Calculated properties

gaseous RuFCl3⁻, quartet, anion of: trichlorofluororuthenium
functional: ωB97X-D3(BJ)
Hirshfeld charge on the Ru atom: 0.41 e
Hirshfeld charge on the F atom: -0.34 e
least positive Hirshfeld charge on one Cl atom: -0.36 e
most positive Hirshfeld charge on one Cl atom: -0.35 e
Hirshfeld spin population on the Ru atom: 2.46
Hirshfeld spin population on the F atom: 0.15

gas-phase reaction Si(CH3)3(N(CH3)2) + cyclo[CH2SiH2CH2SiH2] → Si(CH3)3(CH2SiH2CH2SiH2N(CH3)2), second reactant: a molecular model of a carbosilane ring of two Si; surface modeled: a low-k organosilicate
functional: PBE0-D3(BJ)//ωB97X-D3(BJ)
remark: not checked against measurements
activation enthalpy at 298 K (from separated reactants, singlet path): 131.6 kJ/mol

a free-standing (101) film of 8 cation layers cut from polar orthorhombic (Pca21) Hf0.5Zr0.5O2, polar axis c, Hf and Zr in alternate planes, with 3 H2O taken up on each face per 37 Å² cell
functional: r2SCAN+rVV10
remark: not checked against measurements; it may have no barrier to the lower form; only metastable
mean bond length of O bound to 3 cations (at the polarization's negative face): 2.10 Å
mean Bader charge of O bound to 3 cations (at the polarization's negative face): -1.31 e
mean bond length of OH bound to 1 cation (at the polarization's negative face): 2.06 Å
mean Bader charge of OH bound to 1 cation (at the polarization's negative face): -0.66 e
mean bond length of OH bound to 2 cations (at the polarization's negative face): 2.16 Å
mean Bader charge of OH bound to 2 cations (at the polarization's negative face): -0.69 e

(0001) facet of LaF3, reaction La(OiPr)* + 2 F* → La vacancy + LaF2(OiPr)(g) at a top La atom (originally bonded to 9 F), 1.33 nm² surface cell
functional: rev-vdW-DF2//r2SCAN+rVV10
remark: not checked against measurements
desorption energy of the etch product: 5.56 eV

4H-SiC, B at an interstitial site (B_i), 4H polytype, charge 0, spin 1/2, about Cs symmetry, nucleus: Si with 3 C at 1.86 to 1.87 Å and 1 B at 1.87 Å, 2.88 Å from the atom with the most spin
functional: r2SCAN on HSE06 geometries
remark: this charge is never the stable one
net spin on the atom (in its Voronoi cell): 0.063 electrons

the reaction MoO2Br2(g) + 4 BH3(g) → Mo(s) + 2 BH2Br(g) + 2 BH2OH(g) + H2(g)
functional: RPBE//rev-vdW-DF2
remark: this method missed its lab check, putting depositions too far uphill
electronic reaction energy: -3.33 eV
reaction free energy with each gas at 1 bar (200 °C): -3.09 eV
reaction free energy with each gas at 1 bar (300 °C): -3.08 eV
reaction free energy with each gas at 1 bar (400 °C): -3.07 eV

the gas-phase ion-pair formation e⁻ + Mo(C6H6)2 → Mo(C6H6)⁻ + C6H6⁺ + e⁻
functional: r2SCAN-D4//ωB97X-D3(BJ)
remark: not checked against measurements
thermochemical threshold energy at 0 K: 11.96 eV

B2 ZnRh
functional: r2SCAN + SOC
remark: not checked against measurements
product ρλ of resistivity and mean free path (constant mean free path): 7.31 ×10⁻¹⁶ Ω m²